DFT results

| Compound | System | Functional | Result |
|---|---|---|---|
| alpha-quartz silicon(IV) oxide | interstitial hydrogen next to magnesium at the silicon position, defect charge 0, electron spin 1/2, point symmetry ~C1 | PBEsol on HSE06 geometries | sum of H atomic spin populations 0.00 electrons; sum of Mg atomic spin populations -0.01 electrons; sum of O atomic spin populations 1.00 electrons; sum of Si atomic spin populations 0.00 electrons |
| beta-trisilicon tetranitride | interstitial hydrogen next to a nitrogen-site vacancy, defect charge -3, S = 1/2, N position (3 × Si, d_avg = 1.74 Å), ~Cs point symmetry | HSE06 | sum of H atomic spin populations 0.01 electrons; sum of N atomic spin populations 0.30 electrons; sum of Si atomic spin populations 0.68 electrons |